monoclinic hafnium dioxide (P21/c), interstitial F atom (F_i), charge -1, atom: Hf with 7 O at 2.05 to 2.29 Å and 1 F at 2.14 Å, 2.1 Å from the defect by HSE06 ΔSCF on r²SCAN geometries (remark: such values missed their lab check, which had only other elements; the frozen core may make Hf's shifts 10 to 20% too large) -> core-level Hf 4f binding-energy shift (relative to the perfect crystal) -0.19 eV
a-HfO2/a-Al2O3 stack, Hf atom (bonded to 4 O at 1.94 to 2.11 Å; 2.0 Å from the defect's centre; 0.7 Å into the amorphous HfO2 from the interface) at an O vacancy (charge 0; 1.0 Å into the amorphous Al2O3 from the interface) in a stack by HSE06 ΔSCF (remark: atoms' shifts narrowly missed their lab check; one small model of the interface; the frozen core made Hf's shifts 21% too large in test molecules) -> core-level Hf 4f binding-energy shift (relative to the mean line inside the amorphous HfO2 without the defect) -0.53 eV
HfO2/SiO2 on Si(110), Hf atom (bonded to 6 O at 1.94 to 2.20 Å; 2.8 Å from the defect's centre; 3.1 Å into the amorphous HfO2 from the SiO2/HfO2 interface nearest the channel's lower face) at interstitial H (charge +1; 1.0 Å into the amorphous HfO2 from the SiO2/HfO2 interface nearest the channel's lower face) in a stack by r²SCAN ΔSCF on HSE06 geometries (remark: atoms' shifts narrowly missed their lab check; one small model of the interface; a final state kept from drawing electrons into an empty level; the frozen core made Hf's shifts 21% too large in test molecules) -> core-level Hf 4f binding-energy shift (relative to the mean line inside the amorphous HfO2 without the defect) 0.57 eV
monoclinic HfO2(001) on amorphous SiO2, Hf atom (bonded to 6 O at 2.00 to 2.67 Å and 1 H at 2.15 Å; bonded to the added H; 1.2 Å into the monoclinic HfO2 from the interface) at an O vacancy with added 2 H (charge +2; 0.1 Å into the monoclinic HfO2 from the interface) in a stack by r²SCAN ΔSCF on HSE06 geometries (remark: atoms' shifts narrowly missed their lab check; one small model of the interface; the frozen core made Hf's shifts 21% too large in test molecules) -> core-level Hf 4f binding-energy shift (relative to the mean line inside the monoclinic HfO2 without the defect) 1.24 eV
(010)-oriented monoclinic HfO2 between two (001)-oriented TiN electrodes with O added at an areal density of 3.7 nm⁻², Hf atom (bonded to 6 O at 2.06 to 2.19 Å; 2.6 Å from the defect's centre; 2.9 Å into the monoclinic HfO2(010) from the electrode's outer plane) at interstitial H (2.2 Å into the monoclinic HfO2(010) from the electrode's outer plane) in a stack by PBEsol ΔSCF on r²SCAN geometries (remark: atoms' shifts narrowly missed their lab check; one small model of the interface; the shift's zero is unsure by a few tenths of an eV; the frozen core made Hf's shifts 21% too large in test molecules) -> core-level Hf 4f binding-energy shift (relative to the mean line 3 to 5.5 Å from the metal in the monoclinic HfO2(010) without the defect) 0.20 eV, initial-state part of the Hf 4f shift (relative to the mean line 3 to 5.5 Å from the metal in the monoclinic HfO2(010) without the defect) 0.34 eV, final-state (screening) part of the Hf 4f shift (relative to the mean line 3 to 5.5 Å from the metal in the monoclinic HfO2(010) without the defect) -0.14 eV
HfO2 on Ge(001), Hf atom (bonded to 7 O at 1.91 to 2.29 Å; 1.7 Å into the amorphous HfO2 from the interface) in a stack by HSE06 ΔSCF (remark: atoms' shifts narrowly missed their lab check; one small model of the interface; the frozen core made Hf's shifts 21% too large in test molecules) -> core-level Hf 4f binding-energy shift (relative to the mean line inside the amorphous HfO2) -0.47 eV
hafnium zirconate (Pc), Y–vacancy defect pair (YZr–VO), polar orthorhombic phase, Hf and Zr in alternate (001) planes, charge +1, on the O site with 2 Zr at 2.04 to 2.16 Å and 1 Hf at 2.13 Å, atom: Hf with 6 O at 2.02 to 2.16 Å, 2.4 Å from the defect by r²SCAN ΔSCF (remark: such values missed their lab check, which had only other elements; the frozen core may make Hf's shifts 10 to 20% too large) -> core-level Hf 4f binding-energy shift (relative to the perfect crystal) 0.22 eV, initial-state part of the Hf 4f shift (relative to the perfect crystal) 0.22 eV, final-state (screening) part of the Hf 4f shift (relative to the perfect crystal) 0.00 eV
a-HfO2/a-In3GaZn2O8 stack, Hf atom (bonded to 7 O at 2.03 to 2.22 Å; 2.1 Å from the defect's centre; 6.1 Å into the amorphous HfO2 from the interface) at an O vacancy (charge +2; 4.4 Å into the amorphous HfO2 from the interface) in a stack by r²SCAN ΔSCF on HSE06 geometries (remark: atoms' shifts narrowly missed their lab check; one small model of the interface; includes a wider rearrangement of the stack; atoms move off their sites; the defect has rebonded away from its first site; the frozen core made Hf's shifts 21% too large in test molecules) -> core-level Hf 4f binding-energy shift (relative to the same atom without the defect) 0.38 eV
a-HfO2/a-InGa3Zn2O8 stack, Hf atom (bonded to 5 O at 1.98 to 2.13 Å; 1.4 Å into the amorphous HfO2 from the interface) in a stack by r²SCAN ΔSCF on HSE06 geometries (remark: atoms' shifts narrowly missed their lab check; one small model of the interface; the frozen core made Hf's shifts 21% too large in test molecules) -> core-level Hf 4f binding-energy shift (relative to the mean line inside the amorphous HfO2) 0.01 eV